ZnTe [No. 216], T = 300 K, BTE-RTA | r2SCAN + Boltzmann transport (3- and 4-phonon and isotope scattering) | frequency below which phonons contribute 10% of κ_L 0.52 THz | frequency below which phonons contribute 50% of κ_L 1.0 THz | frequency below which phonons contribute 90% of κ_L 2.4 THz
HfZrO4 [No. 7], La_Hf, polar orthorhombic phase, Hf and Zr in alternate (001) planes, charge +2, spin 3/2, about C1 symmetry, nucleus: O with 2 Hf at 2.14 to 2.19 Å, 1 O at 2.29 Å and 1 Zr at 2.31 Å, with the most spin | PBEsol on HSE06 geometries (remark: a lower, rearranged state exists; the defect's images may have set the spin's place) | ¹⁷O isotropic hyperfine coupling constant -11.3 MHz | oxygen-17 anisotropic hyperfine constant b, defined by A∥ = a + 2b -24.1 MHz | eQV_zz/h at the ¹⁷O nucleus -6.37 MHz | site spin magnetisation (Voronoi-cell integration) 0.497 electrons
TiSi2(001) (Strukturbericht C54, clean surface), surface Ti atom (bonded to H and 8 Si, and to S of the adsorbate; level with the adsorbate-free surface's top heavy atom) beside reacted H2S (split into SH (on Si and Ti) and H (on Si and Ti)), adsorbed at an areal density of 0.64/nm² | RPBE ΔSCF on r2SCAN+rVV10 geometries (remark: its lab check passed, but had no case like this; the thin slab distorts; the surface is metastable, as it has a lower form; other products may be lower) | Ti 2p3/2 CLS relative to the substrate component 0.58 eV
the gas-phase ion-pair formation e⁻ + Mo(O)EtCl → Mo(O)Et⁺ (rearranged) + Cl⁻ + e⁻ | r2SCAN-D4//ωB97X-D3(BJ) (remark: not checked against measurements; a ground state's spin is unsure) | thermochemical threshold at 0 K 8.33 eV
bare (001) surface of monoclinic HfO2, surface Hf atom (bonded to 4 O, and to Cl of the adsorbate; 0.8 Å below the adsorbate-free surface's top heavy atom) beside reacted HCl (split into Cl (on Hf) and H (on O)), adsorbed at an areal density of 0.95/nm² | r2SCAN ΔSCF on r2SCAN+rVV10 geometries (remark: its lab check passed, but had no case like this; the surface is metastable, as it has a lower form; other products may be lower; less sure for a transition metal in a compound) | Hf 4f7/2 CLS relative to the substrate component -0.04 eV | initial-state contribution to the Hf 4f7/2 core-level shift relative to the substrate peak -0.26 eV | Hf 4f7/2 XPS shift due to final-state effects, measured from the substrate's own peak 0.22 eV
germanium (100) surface, initially bare with p(2×2) buckled dimers, after adsorption of 3.1 × 10¹⁴ HBr molecules/cm², 1.28 nm² slab cell | r2SCAN+rVV10 | number of back bonds broken in the simulation cell 0.0
Mo(110)-(2×1) with 0.5 ML of O in threefold hollow sites, F atom (bonded to 2 Mo of the surface; F-surface Mo 2.09 to 2.12 Å; one of 2 alike) of reacted NF3 (split into N (on Mo) and 3 × F (on Mo)), adsorbed at an areal density of 0.89/nm² | r2SCAN ΔSCF on r2SCAN+rVV10 geometries (remark: its lab check passed, but had no case like this; other products may be lower) | F 1s core-electron binding energy (CEBE) from E_F on a scale anchored to one measured line 683.79 eV
SiH4 adsorbate on a clean RuO2(110) substrate, undissociated, 0.85 molecules/nm² | RPBE (remark: the same calculation in r2SCAN+rVV10 missed its lab check; the slab's magnetism is unchecked; at best metastable, as a reacted form is lower in r2SCAN+rVV10) | ΔE_ads (negative means binding) -0.13 eV
regular Al-O bond near the interface of Al2O3 on GaN(0001), 1.6 Å into the amorphous Al2O3 from interface 1, the Ga face, (0001), of GaN against Al2O3, total charge 0, reaction: among the atoms of Al-O + H2, a step that breaks Ga-O, O-Al and H-H and forms Ga-H and O-H | r2SCAN+rVV10 (remark: one path at one site in one model; not checked against measurements) | initial-state energy, E_IS, with the lone neutral site and H2 in the gas phase as the energy zero 0.74 eV | final-state energy relative to the isolated neutral site and gas-phase H2 1.25 eV
Ru(0001) with 4.0 F per nm² on its terrace, etch step *RuOF2 + *F → RuOF3(g) (the Ru is an adatom, and takes F from the terrace), 1.01 nm² cell | r2SCAN+rVV10 (remark: not checked against measurements; other bonds change too; the open-shell product is less sure) | net reaction energy after product desorption 5.04 eV | desorption energy of the volatile product 4.94 eV | desorption energy of the gas-phase product from its most stable adsorbed configuration found 4.92 eV
water-solvated [WOF(OH)2(H2O)2] complex, distorted octahedral, S = 1/2 | ωB97M-V/SMD//B3LYP-D4 with no outer waters | Wiberg bond order of the W–F bond 0.54 | WBI(W–O_oxo) 1.77 | minimum tungsten–hydroxide Wiberg bond index 0.72 | max. WBI(W–OH) 0.79 | WBI_min(W–OH2) 0.20 | W–H₂O Wiberg bond order (highest value) 0.32
amorphous In-Ga-Zn oxide (In:Ga:Zn = 5:1:6), O atom (bonded to 1 In and 2 Zn; 3.63 Å from the defect) at an O vacancy holding one H (charge -1; as H on metal; the missing O was bonded to 4 In; nearest metals In at 1.7 Å, In at 2.2 Å, In at 2.3 Å, In at 2.6 Å and In at 3.7 Å) | r²SCAN (remark: not checked against measurements; a learned potential made the glass; it may ionize in a larger cell; metals trap two of the electrons, and in HSE06 such forms are almost never as stable as charge +1; without the cell's charged background, about 0.2 eV higher per unit of positive charge; with the core hole its sign may differ) | O 1s BE shift (initial state only) vs. mean O BE of the defect-free film -0.09 eV | defect-induced initial-state shift in the O 1s binding energy of the same atom 0.15 eV